Relaxed structures from a DFT study of these cases:
- an N vacancy with added 2 F near the interface of SiO2 on GaN(1-100)
- an N vacancy near the interface of SiO2 on GaN(1-100)

They can include metastable forms and reference structures, such as a clean host or a free molecule. Learned potentials proposed many of the starting structures, and made any amorphous part.

A periodic cell (F2Ga80H4N79O70Si35, net moment 1 μB), relaxed in r2SCAN:
270
Lattice="12.7344 0 0 0 10.3688 0 -0.7418 0.9081 25.2844" pbc="T T T"
N 10.87 4.688 0.416
Ga 10.898 2.714 0.586
N 4.545 4.849 0.585
Ga 10.918 7.919 0.647
Ga 1.381 8.028 0.632
N 10.848 9.87 0.639
N 1.466 10.015 0.599
Ga 1.394 2.781 0.664
N 7.681 4.604 0.688
N 1.377 4.735 0.655
Ga 7.734 8.015 0.672
Ga 4.582 2.889 0.779
Ga 4.541 8.073 0.815
N 4.617 10.022 0.817
Ga 7.727 2.695 0.931
N 7.696 9.989 0.884
Ga 12.516 0.224 1.484
Ga 9.313 5.352 1.536
Ga 12.465 5.408 1.463
N 12.507 2.174 1.564
Ga 6.145 5.427 1.629
Ga 2.952 5.471 1.578
N 9.327 7.299 1.62
N 12.53 7.358 1.589
Ga 9.345 0.201 1.71
Ga 2.983 0.282 1.685
N 9.398 2.146 1.717
N 2.975 2.232 1.667
N 2.914 7.412 1.678
N 6.155 7.37 1.667
Ga 6.146 0.268 1.821
N 6.102 2.205 1.812
N 12.498 4.771 3.34
Ga 12.508 2.81 3.404
N 2.964 4.801 3.42
N 9.339 4.762 3.408
Ga 12.521 7.994 3.417
N 12.526 9.959 3.363
Ga 2.962 2.847 3.489
Ga 9.37 2.811 3.51
N 6.142 4.796 3.473
Ga 2.936 8.016 3.499
Ga 6.157 7.993 3.502
Ga 9.344 7.959 3.452
N 9.349 9.917 3.512
N 2.965 9.974 3.49
Ga 6.144 2.848 3.589
N 6.148 9.942 3.592
Ga 1.345 5.416 4.328
Ga 10.94 5.406 4.334
Ga 1.35 0.239 4.358
Ga 4.54 0.241 4.441
Ga 7.768 0.22 4.435
Ga 10.961 0.211 4.366
N 1.354 2.194 4.369
N 4.534 2.194 4.442
N 7.77 2.178 4.433
N 10.96 2.168 4.401
Ga 4.541 5.433 4.384
Ga 7.76 5.411 4.374
N 1.348 7.367 4.401
N 4.54 7.378 4.404
N 7.754 7.354 4.399
N 10.95 7.355 4.377
Ga 1.363 2.822 6.208
Ga 10.945 2.817 6.227
N 1.362 4.777 6.181
N 4.559 4.782 6.222
N 7.762 4.773 6.217
N 10.94 4.772 6.188
Ga 1.369 8.004 6.232
Ga 4.552 8.007 6.239
Ga 7.752 7.998 6.228
Ga 10.956 7.995 6.215
N 10.953 9.95 6.209
N 1.369 9.96 6.199
Ga 4.553 2.83 6.259
Ga 7.768 2.82 6.258
N 7.759 9.95 6.256
N 4.55 9.956 6.255
N 2.952 2.183 7.136
Ga 2.951 5.414 7.124
Ga 6.164 5.413 7.133
Ga 9.36 5.404 7.14
Ga 12.519 5.412 7.141
N 6.149 7.364 7.145
N 9.357 7.355 7.114
Ga -0.204 10.591 7.142
Ga 2.953 10.599 7.139
Ga 6.154 10.596 7.144
Ga 9.362 10.597 7.134
N 6.164 2.183 7.151
N 9.36 2.182 7.174
N 12.522 2.178 7.152
N -0.198 7.364 7.185
N 2.961 7.366 7.162
Ga 9.354 8 8.926
Ga -0.214 2.828 8.979
Ga 2.966 2.822 8.961
Ga 6.174 2.825 8.979
Ga 9.355 2.828 9.015
N -0.214 4.782 8.988
N 2.96 4.776 8.958
N 6.174 4.777 8.973
N 9.367 4.774 8.988
Ga -0.174 7.995 9.035
Ga 2.982 8.002 9.001
Ga 6.147 8.002 8.979
N -0.201 9.945 8.977
N 2.968 9.949 8.964
N 6.153 9.951 8.967
N 9.354 9.957 8.964
N 7.766 7.347 9.834
N 1.377 2.155 9.856
N 4.574 2.169 9.856
N 7.753 2.194 9.939
N 10.946 2.2 9.947
Ga 1.376 5.411 9.924
Ga 4.562 5.417 9.865
Ga 7.773 5.391 9.911
N 10.928 7.344 9.879
Ga 1.392 10.572 9.899
Ga 4.557 10.579 9.886
Ga 7.745 10.611 9.858
Ga 10.946 10.623 9.867
Ga 10.945 5.384 9.974
N 1.44 7.367 10.017
N 4.56 7.37 9.953
Ga 7.755 8.02 11.619
Ga 10.784 8.088 11.617
Ga 1.39 2.803 11.656
Ga 4.57 2.831 11.656
N 1.377 4.752 11.721
N 4.569 4.787 11.673
N 1.427 9.931 11.725
N 4.545 9.936 11.703
N 7.727 9.964 11.662
N 10.914 9.98 11.681
Ga 7.733 2.824 11.796
Ga 10.975 2.812 11.813
N 7.793 4.762 11.763
N 10.941 4.761 11.836
Ga 4.603 8.001 11.815
Ga 1.603 8.042 11.871
F -0.233 7.614 12.297
N 2.987 2.195 12.532
Ga 6.162 5.356 12.637
N 6.256 7.313 12.59
N 9.317 7.396 12.611
Ga 6.137 10.533 12.646
Ga 9.311 10.587 12.6
N -0.142 2.039 12.652
N 6.117 2.123 12.708
N 9.343 2.142 12.667
Ga 2.975 5.369 12.659
Ga -0.2 10.446 12.651
Ga 2.991 10.599 12.717
Ga 9.356 5.413 12.777
Ga -0.159 5.265 12.926
N 3.103 7.349 13.073
H 9.347 2.421 13.652
Si 2.949 2.823 14.18
O 2.905 4.412 14.174
O 6.016 4.395 14.169
Si 6.355 7.946 14.239
Si 9.228 8.111 14.235
O -0.209 9.483 14.187
O 6.081 9.52 14.167
O 9.243 9.715 14.17
H 2.909 10.201 14.177
Si 0.089 2.573 14.317
Si 5.814 2.821 14.319
O -0.253 4.123 14.354
O 9.185 5.192 14.574
O 1.598 2.202 14.816
O 4.339 2.325 14.826
O 5.186 7.032 14.9
Si 3.617 7.478 14.892
O 7.812 7.608 14.873
O 10.61 7.644 14.915
O 11.816 1.704 15.23
Si 11.793 8.686 15.349
O 6.774 2.171 15.413
O 3.765 8.893 15.703
O 2.767 6.475 15.831
O 10.15 3.413 16.144
Si 9.222 4.728 16.108
O 0.095 7.78 16.182
F 11.095 9.627 16.4
Si 11.296 2.414 16.589
O 7.795 4.201 16.656
Si 7.212 2.719 16.873
O 8.174 1.511 17.291
O -0.205 3.177 17.304
O 9.711 5.754 17.263
Si 3.767 9.17 17.319
O 2.57 10.257 17.436
Si 2.705 6.379 17.468
O 10.761 1.334 17.64
Si 0.091 7.58 17.792
O 6.108 2.906 18.021
O 1.19 6.416 18.027
O 3.436 7.728 17.986
O 3.418 5.067 18.09
O 5.053 9.652 18.209
Si 9.32 1.116 18.315
O 11.435 7.194 18.461
O 0.456 8.993 18.454
Si 1.488 10.198 18.639
Si 10.053 6.42 18.695
O 9.159 9.962 18.743
O 0.706 1.198 18.793
Si 0.278 2.741 18.789
O 8.868 7.428 19.132
O 1.511 3.65 19.187
Si 3.033 4.062 19.321
O 3.981 2.759 19.365
Si 5.582 2.571 19.505
O 9.255 2.159 19.555
Si 5.632 9.863 19.746
O 11.832 3.007 19.838
Si 8.611 8.874 19.791
O 5.96 1.066 19.913
O 2.347 9.874 19.941
O 10.301 5.443 19.974
O 7.015 9.054 19.99
Si 10.539 2.357 20.534
O 6.189 3.528 20.673
O 3.2 7.328 20.727
O 3.177 4.755 20.761
O 4.605 9.445 20.945
O 10.971 0.872 20.976
Si 3.061 8.917 20.998
O 8.09 5.271 21.241
O 5.458 5.997 21.188
O 9.473 9.052 21.172
Si 9.682 4.989 21.403
Si 3.843 6.038 21.429
Si 6.561 4.844 21.53
O 10.022 3.419 21.633
O 12.078 8.916 21.796
Si 10.745 9.861 21.789
O 2.065 8.99 22.257
O 10.328 5.731 22.725
Si 0.575 9.205 22.841
O 3.445 5.959 23.014
O 0.325 10.802 23.133
O 6.494 4.693 23.155
O 10.527 10.382 23.302
O 2.637 0.882 23.824
O 8.218 11.041 23.806
O 8.23 6.526 23.912
O 5.435 11.09 23.878
Si 9.837 6.438 24.104
Si 6.831 5.842 24.24
O 5.609 6.876 24.155
O 0.487 8.355 24.208
Si 9.755 1.01 24.273
Si 1.099 1.258 24.254
Si 4.01 6.681 24.333
O 10.117 2.57 24.367
O 0.778 2.82 24.352
O 10.371 7.91 24.361
Si 6.872 1.183 24.526
Si 4.032 1.307 24.488
O 4.069 2.903 24.525
O 3.454 8.158 24.524
H 7.09 8.727 24.452
O 6.991 2.758 24.639
H 0.662 5.997 24.978

A periodic cell (F2Ga80H4N79O70Si35, charge -1), relaxed in r2SCAN:
270
Lattice="12.7344 0 0 0 10.3688 0 -0.7418 0.9081 25.2844" pbc="T T T"
N 10.859 4.707 0.398
Ga 10.888 2.737 0.572
Ga 1.386 2.805 0.648
N 1.373 4.76 0.644
N 4.546 4.877 0.608
Ga 10.91 7.936 0.608
Ga 7.719 8.04 0.642
Ga 1.37 8.053 0.643
N 10.837 9.894 0.615
N 1.461 10.039 0.588
N 7.672 4.634 0.682
Ga 4.575 2.916 0.773
Ga 4.531 8.102 0.809
N 4.609 10.05 0.798
Ga 7.717 2.722 0.914
N 7.683 10.012 0.859
Ga 12.457 5.432 1.449
Ga 12.505 0.248 1.469
N 12.498 2.198 1.543
Ga 9.305 5.379 1.522
Ga 2.942 5.497 1.582
Ga 6.142 5.456 1.639
N 9.312 7.325 1.577
N 6.149 7.399 1.647
N 12.51 7.382 1.57
Ga 9.33 0.226 1.688
Ga 2.977 0.31 1.675
N 9.386 2.17 1.696
N 2.966 2.259 1.651
N 2.909 7.438 1.669
Ga 6.139 0.294 1.804
N 6.096 2.232 1.796
N 12.485 4.796 3.321
N 12.513 9.984 3.341
Ga 12.496 2.836 3.387
N 2.955 4.825 3.413
N 9.32 4.787 3.386
Ga 9.319 7.986 3.414
Ga 12.502 8.019 3.399
Ga 9.351 2.837 3.493
Ga 2.953 2.873 3.478
N 6.132 4.819 3.466
Ga 2.931 8.043 3.491
Ga 6.147 8.022 3.486
N 9.327 9.943 3.484
N 2.96 10.001 3.473
Ga 6.133 2.872 3.577
N 6.136 9.97 3.569
Ga 10.94 0.24 4.337
Ga 1.342 0.264 4.34
N 1.343 2.219 4.344
Ga 1.333 5.444 4.316
Ga 10.919 5.431 4.312
N 10.916 7.378 4.322
Ga 7.751 0.246 4.425
Ga 4.535 0.268 4.433
N 4.526 2.22 4.425
N 7.756 2.204 4.417
N 10.942 2.194 4.371
Ga 7.745 5.437 4.37
Ga 4.532 5.459 4.384
N 1.337 7.394 4.364
N 4.539 7.404 4.382
N 7.74 7.381 4.377
Ga 7.743 2.845 6.249
Ga 10.919 2.844 6.202
Ga 1.356 2.851 6.189
N 1.352 4.804 6.159
N 4.553 4.805 6.21
N 7.736 4.796 6.203
N 10.907 4.795 6.157
Ga 1.36 8.026 6.204
Ga 4.557 8.031 6.227
Ga 7.725 8.023 6.217
Ga 10.907 8.023 6.156
N 1.366 9.985 6.17
N 4.551 9.981 6.238
N 7.736 9.975 6.239
N 10.921 9.979 6.168
Ga 4.546 2.854 6.251
Ga 12.511 0.257 7.085
N 2.943 2.206 7.11
N 9.337 2.206 7.149
N 12.503 2.207 7.101
Ga 2.946 5.443 7.116
Ga 9.331 5.428 7.124
Ga 12.494 5.44 7.099
N 2.966 7.391 7.108
N 9.326 7.379 7.088
N 12.482 7.385 7.058
Ga 2.953 10.62 7.128
Ga 9.339 10.621 7.117
N 6.149 2.205 7.15
Ga 6.147 5.439 7.15
N 6.142 7.39 7.152
Ga 6.141 10.616 7.161
Ga 2.971 2.848 8.943
Ga -0.234 2.852 8.933
N -0.249 4.795 8.936
N 2.96 4.797 8.939
Ga -0.232 8.036 8.889
Ga 9.309 8.024 8.909
N -0.225 9.987 8.898
N 2.981 9.973 8.942
N 9.33 9.981 8.941
Ga 6.148 2.844 8.994
Ga 9.315 2.845 8.996
N 6.156 4.796 8.982
N 9.323 4.791 8.966
Ga 2.993 8.016 8.967
Ga 6.129 8.017 9.021
N 6.149 9.971 8.98
N 1.333 7.389 9.72
N 1.361 2.196 9.794
Ga 1.358 5.469 9.85
N 10.905 7.366 9.794
Ga 1.377 10.605 9.834
Ga 10.941 10.633 9.818
N 4.556 2.176 9.865
N 7.731 2.213 9.948
N 10.92 2.212 9.888
Ga 7.746 5.41 9.938
Ga 10.912 5.413 9.902
Ga 4.541 5.456 9.903
N 7.762 7.368 9.875
Ga 4.551 10.573 9.933
Ga 7.736 10.625 9.881
N 4.562 7.399 9.982
Ga 10.824 8.069 11.543
Ga 1.394 2.845 11.594
Ga 1.778 7.988 11.591
N 1.407 9.949 11.614
N 10.954 9.962 11.622
Ga 10.94 2.819 11.736
Ga 4.54 2.864 11.67
N 1.373 4.819 11.665
N 4.549 4.81 11.698
Ga 7.788 8.026 11.686
N 7.76 9.977 11.688
Ga 7.697 2.843 11.819
N 7.772 4.783 11.797
N 10.892 4.781 11.77
N 4.569 9.94 11.759
Ga 4.528 7.985 12.013
F -0.356 7.177 12.242
N 2.943 2.188 12.501
N -0.17 2.085 12.562
N 9.341 2.148 12.626
N 9.424 7.407 12.634
Ga -0.157 10.457 12.569
Ga 9.364 10.589 12.579
N 6.09 2.142 12.74
Ga -0.184 5.203 12.676
Ga 6.12 5.414 12.691
Ga 2.981 5.583 12.747
N 6.363 7.343 12.736
Ga 6.155 10.533 12.699
Ga 2.947 10.562 12.696
Ga 9.332 5.423 12.806
N 3.679 7.168 13.547
H 9.389 2.432 13.607
Si 2.847 2.857 14.127
O 2.703 4.427 14.112
O -0.111 9.455 14.087
Si 0.016 2.665 14.203
O -0.301 4.242 14.212
O 5.974 4.421 14.213
Si 9.487 8.167 14.245
O 6.301 9.568 14.244
O 9.528 9.764 14.168
H 2.865 10.169 14.167
Si 5.734 2.85 14.338
Si 6.609 7.995 14.383
F 0.526 6.935 14.521
O 9.286 5.002 14.595
O 1.484 2.231 14.758
O 4.234 2.395 14.808
O 10.84 7.613 14.936
O 8.115 7.685 14.937
Si -0.371 8.189 14.99
O 11.67 1.812 15.05
Si 4.067 7.331 15.183
O 5.685 7.147 15.39
O 6.624 2.155 15.467
O 3.909 8.812 15.918
O 3.212 6.283 16.081
Si 9.255 4.657 16.166
O 10.261 3.433 16.473
O 0.023 8.413 16.521
Si 11.325 2.264 16.556
O 7.829 4.087 16.681
Si 7.2 2.624 16.893
O 8.182 1.38 17.167
O -0.072 2.813 17.275
O 9.649 5.8 17.251
O 10.761 1.005 17.395
Si 3.768 9.122 17.491
Si 2.763 6.343 17.621
O 2.512 10.163 17.574
O 1.148 6.397 17.828
Si 0.115 7.649 17.941
O 6.194 2.759 18.141
Si 9.343 0.982 18.175
O 3.36 7.725 18.217
O 3.405 5.077 18.385
O 5.028 9.623 18.405
O 11.429 7.176 18.48
Si 10.04 6.404 18.691
O 9.131 9.883 18.741
Si 0.307 2.561 18.822
Si 1.55 10.091 18.875
O 0.637 1.01 19.042
O 0.631 8.775 18.961
O 1.539 3.473 19.208
O 8.857 7.382 19.182
O 9.332 2.107 19.346
O 4.03 2.717 19.488
Si 3.017 3.964 19.487
Si 5.624 2.482 19.619
O 11.813 2.977 19.768
Si 8.608 8.826 19.832
Si 5.633 9.785 19.923
O 10.287 5.404 19.957
O 5.939 0.991 20.121
O 7.031 8.995 20.094
O 2.577 9.963 20.094
Si 10.507 2.326 20.44
O 6.251 3.454 20.759
O 3.131 7.249 20.822
O 10.923 0.857 20.942
O 3.047 4.627 20.953
Si 3.107 8.847 21.118
O 8.054 5.294 21.234
O 5.369 5.888 21.19
O 9.479 9.025 21.197
O 4.686 9.26 21.153
Si 9.639 4.961 21.374
O 9.927 3.367 21.531
Si 3.767 5.944 21.507
Si 6.544 4.819 21.556
O 12.062 8.917 21.812
Si 10.736 9.864 21.791
O 2.033 8.942 22.306
O 10.29 5.673 22.715
Si 0.549 9.199 22.864
O 3.415 5.917 23.099
O 0.32 10.804 23.13
O 6.496 4.713 23.18
O 10.523 10.412 23.293
O 2.631 0.909 23.802
O 8.208 11.068 23.781
O 8.219 6.561 23.898
O 5.423 11.123 23.855
Si 9.825 6.438 24.081
O 5.596 6.902 24.143
Si 1.092 1.274 24.243
Si 6.824 5.879 24.243
O 0.445 8.36 24.232
Si 9.743 1.042 24.256
O 10.102 2.603 24.342
O 0.765 2.836 24.335
O 10.369 7.911 24.321
Si 4.003 6.698 24.366
H 7.057 8.767 24.418
Si 6.862 1.207 24.506
Si 4.022 1.337 24.472
O 4.057 2.934 24.512
O 3.445 8.178 24.521
O 6.985 2.779 24.624
H 0.662 6.03 24.971

A periodic cell (F2Ga80H4N79O70Si35, charge -1), relaxed in r2SCAN:
270
Lattice="12.7344 0 0 0 10.3688 0 -0.7418 0.9081 25.2844" pbc="T T T"
N 10.868 4.732 0.389
Ga 10.89 2.76 0.577
N 1.377 4.77 0.645
N 4.553 4.882 0.621
Ga 10.911 7.96 0.626
Ga 1.372 8.064 0.633
N 10.84 9.914 0.631
N 1.463 10.051 0.584
Ga 1.389 2.816 0.65
N 7.681 4.642 0.686
Ga 7.721 8.047 0.653
Ga 4.58 2.921 0.78
Ga 4.535 8.108 0.816
N 4.616 10.056 0.805
Ga 7.719 2.729 0.917
N 7.689 10.018 0.869
Ga 12.46 5.444 1.447
Ga 12.51 0.262 1.473
N 12.5 2.212 1.545
Ga 9.312 5.39 1.523
Ga 2.944 5.505 1.585
Ga 6.148 5.46 1.646
N 9.314 7.336 1.586
N 12.516 7.394 1.572
Ga 9.333 0.24 1.698
Ga 2.979 0.315 1.675
N 9.389 2.184 1.701
N 2.968 2.264 1.653
N 2.907 7.446 1.668
N 6.152 7.403 1.657
Ga 6.144 0.3 1.812
N 6.101 2.237 1.803
N 12.481 4.803 3.32
N 12.511 9.991 3.344
Ga 12.494 2.842 3.39
N 2.951 4.828 3.414
N 9.319 4.793 3.388
Ga 9.317 7.992 3.422
Ga 12.503 8.025 3.401
Ga 9.348 2.844 3.498
Ga 2.95 2.875 3.48
N 6.131 4.821 3.472
Ga 2.927 8.046 3.491
Ga 6.145 8.024 3.494
N 9.325 9.949 3.491
N 2.956 10.004 3.473
Ga 6.132 2.874 3.583
N 6.134 9.972 3.576
Ga 10.938 0.243 4.342
Ga 1.339 0.266 4.342
N 1.34 2.221 4.346
Ga 1.329 5.446 4.316
Ga 10.917 5.435 4.314
N 10.916 7.382 4.327
Ga 7.749 0.247 4.432
Ga 4.53 0.268 4.435
N 4.522 2.22 4.427
N 7.754 2.204 4.422
N 10.94 2.197 4.374
Ga 7.744 5.439 4.372
Ga 4.528 5.46 4.384
N 1.333 7.395 4.367
N 4.533 7.404 4.383
N 7.74 7.382 4.385
Ga 1.347 2.848 6.191
Ga 10.911 2.841 6.205
N 1.342 4.8 6.158
N 4.542 4.8 6.208
N 7.729 4.791 6.204
N 10.9 4.792 6.158
Ga 1.351 8.024 6.205
Ga 4.546 8.026 6.228
Ga 7.721 8.019 6.226
Ga 10.902 8.021 6.161
N 1.355 9.983 6.172
N 4.538 9.977 6.239
N 7.729 9.97 6.245
N 10.913 9.976 6.171
Ga 4.536 2.85 6.253
Ga 7.735 2.84 6.253
N 2.932 2.199 7.112
N 6.138 2.197 7.149
N 12.494 2.203 7.104
Ga 2.936 5.437 7.112
Ga 6.136 5.431 7.147
Ga 9.322 5.424 7.123
Ga 12.486 5.435 7.099
N 2.953 7.385 7.109
N 6.133 7.382 7.146
N 9.325 7.375 7.101
N 12.475 7.38 7.066
Ga 2.941 10.613 7.132
Ga 9.332 10.613 7.124
Ga 12.501 10.621 7.088
N 9.329 2.198 7.152
Ga 6.128 10.609 7.16
Ga -0.25 2.843 8.935
Ga 2.954 2.837 8.945
N -0.261 4.787 8.936
N 2.945 4.786 8.933
Ga -0.241 8.028 8.897
Ga 9.307 8.013 8.928
N -0.239 9.978 8.9
N 2.957 9.962 8.945
N 9.319 9.969 8.948
Ga 6.13 2.83 8.993
Ga 9.301 2.832 8.998
N 6.138 4.781 8.975
N 9.308 4.779 8.962
Ga 2.977 8.003 8.969
Ga 6.112 8.002 9.014
N 6.129 9.957 8.976
N 1.317 7.379 9.739
N 1.342 2.192 9.802
Ga 1.349 5.459 9.846
N 10.911 7.356 9.826
Ga 1.356 10.602 9.839
Ga 10.93 10.614 9.829
N 4.538 2.158 9.864
N 7.714 2.199 9.945
N 10.905 2.195 9.891
Ga 4.526 5.439 9.896
Ga 7.725 5.394 9.93
Ga 10.895 5.403 9.891
N 7.744 7.35 9.861
Ga 4.531 10.555 9.933
Ga 7.715 10.611 9.874
N 4.546 7.379 9.968
Ga 1.37 2.831 11.604
Ga 1.783 8.023 11.59
Ga 10.845 8.043 11.588
N 10.945 9.944 11.637
N 1.366 9.964 11.625
Ga 4.518 2.834 11.672
Ga 10.907 2.804 11.733
N 1.367 4.811 11.661
N 4.527 4.777 11.686
Ga 7.746 8.008 11.666
N 7.728 9.958 11.675
Ga 7.667 2.823 11.817
N 7.74 4.762 11.785
N 10.859 4.763 11.751
N 4.538 9.921 11.757
Ga 4.452 7.957 12.011
F -0.356 7.145 12.435
N 2.916 2.169 12.508
N -0.208 2.108 12.591
N 9.312 2.129 12.62
Ga -0.22 5.182 12.628
N 9.381 7.392 12.598
Ga -0.183 10.476 12.6
Ga 9.332 10.569 12.558
N 6.066 2.112 12.741
Ga 6.091 5.391 12.686
N 6.312 7.322 12.711
Ga 2.922 10.546 12.703
Ga 6.124 10.505 12.692
Ga 9.299 5.417 12.776
Ga 2.975 5.508 12.754
H 9.364 2.4 13.605
N 3.621 7.097 13.559
Si 2.82 2.813 14.143
O 2.694 4.384 14.137
O -0.098 9.49 14.122
O 9.469 9.741 14.145
Si -0.014 2.71 14.228
O -0.262 4.305 14.21
O 5.926 4.385 14.2
Si 9.425 8.14 14.207
O 6.258 9.54 14.237
H 2.847 10.144 14.171
Si 5.703 2.813 14.341
Si 6.562 7.965 14.358
O 9.251 5.036 14.562
O 1.442 2.211 14.767
O 4.209 2.339 14.812
O 10.805 7.621 14.86
O 8.066 7.655 14.907
O 11.6 1.944 15.109
Si 4.046 7.25 15.187
Si 11.999 8.649 15.302
O 5.668 7.083 15.358
O 6.593 2.135 15.483
O 3.906 8.747 15.883
Si 9.184 4.765 16.145
O 3.269 6.196 16.145
O 0.312 7.717 16.11
F 11.35 9.579 16.399
O 10.282 3.655 16.538
Si 11.319 2.464 16.616
O 7.767 4.138 16.604
Si 7.174 2.677 16.882
O 8.222 1.507 17.194
O 9.443 5.946 17.222
O -0.029 2.983 17.262
Si 3.828 9.112 17.448
O 2.606 10.189 17.509
O 10.778 1.292 17.568
Si 2.909 6.288 17.709
Si 0.223 7.433 17.711
O 1.316 6.279 18.011
O 6.186 2.816 18.145
O 3.468 7.722 18.223
Si 9.337 1.152 18.266
O 11.527 6.981 18.251
O 5.1 9.651 18.324
O 3.588 5.047 18.488
O 0.514 8.821 18.468
Si 10.064 6.448 18.623
Si 1.499 10.064 18.682
Si 0.354 2.599 18.785
O 9.108 10.046 18.804
O 0.658 1.029 18.89
O 1.625 3.45 19.191
O 9.026 7.534 19.185
O 9.299 2.243 19.467
Si 3.091 3.921 19.541
Si 5.682 2.477 19.635
O 4.078 2.652 19.574
O 11.88 3.007 19.767
O 10.284 5.45 19.902
Si 8.643 8.928 19.854
Si 5.667 9.787 19.858
O 2.352 9.762 19.994
O 6.045 0.977 20.076
O 7.044 8.965 20.085
Si 10.564 2.414 20.475
O 6.31 3.444 20.777
O 3.134 7.196 20.83
O 10.963 0.934 20.966
O 3.069 4.571 21.014
Si 3.061 8.803 21.047
O 4.613 9.312 21.014
O 8.079 5.327 21.222
O 5.38 5.865 21.215
O 9.478 9.134 21.238
Si 9.677 5.041 21.35
Si 3.778 5.908 21.537
O 10.048 3.475 21.577
Si 6.583 4.821 21.563
O 12.086 8.967 21.788
Si 10.77 9.936 21.804
O 2.074 8.949 22.309
O 10.309 5.79 22.681
Si 0.581 9.222 22.846
O 3.416 5.907 23.124
O 0.356 10.827 23.11
O 6.55 4.716 23.187
O 10.571 10.46 23.316
O 2.645 0.924 23.811
O 8.224 11.067 23.794
O 8.226 6.596 23.91
O 5.435 11.124 23.861
Si 9.834 6.488 24.075
O 5.601 6.897 24.14
Si 1.105 1.291 24.241
Si 6.841 5.891 24.248
O 0.454 8.384 24.215
Si 9.753 1.063 24.271
O 0.773 2.851 24.336
O 10.371 7.959 24.333
O 10.095 2.627 24.353
Si 4.01 6.7 24.378
H 7.045 8.775 24.428
Si 6.874 1.206 24.513
Si 4.037 1.345 24.479
O 4.078 2.941 24.521
O 3.455 8.18 24.532
O 6.993 2.779 24.631
H 0.669 6.037 24.97
